| Formula | Space group | System | Functional | Remark | Result |
|---|---|---|---|---|---|
| rock-salt CaSe | Fm3̄m, no. 225 | Li replacing Ca | r2SCAN+rVV10 with HSE06 band edges | further charges may be stable | number of singly occupied orbitals in the 0 charge state 1; number of singly occupied orbitals in the -1 charge state 0.00 |
| Ga₂SiSe | I4̄2d, no. 122 | interstitial H | DD-RSH-CAM | - | (+/-) thermodynamic transition level above the valence band edge 1.18 eV; (+/-) thermodynamic transition level below the conduction band edge 0.64 eV |